Crystal, Space group, Case, Functional, Lattice parameter along the a axis [Å], c-axis lattice parameter [Å], Crystal density [g/cm3], Average distance from each atom to its closest neighbor [Å], Minimum first-shell distance around Zr [Å], Distance from zirconium to the furthest atom in its first coordination sphere [Å]
hafnium zirconium nitride Hf3Zr2N5, "R-3m, #166", (0001) in-plane biaxial strain of -2.25%, GGA-PBEsol, 3.120, 39.97, 11.65, 2.222, 2.275, 2.279